{"formula": "InGaZnO4 (amorphous)", "case": "O atom (bonded to 3 In and 1 Zn; 3.33 Å from the defect) at interstitial H (charge -1; as a hydroxyl; nearest metals Zn at 2.5 Å, Ga at 2.7 Å, Zn at 2.7 Å, In at 2.8 Å and Zn at 2.8 Å)", "xc": "r²SCAN", "remark": "not checked against measurements; a learned potential made the glass; metals trap two of the electrons, and in HSE06 such forms are almost never as stable as charge +1; includes a lasting rearrangement of the glass; without the cell's charged background, about 0.2 eV higher per unit of positive charge; with the core hole its sign may differ", "initial-state O 1s binding energy relative to the average for oxygen in the defect-free film [eV]": -0.12, "initial-state O 1s core-level binding energy shift relative to the same atom in the defect-free structure [eV]": -0.01}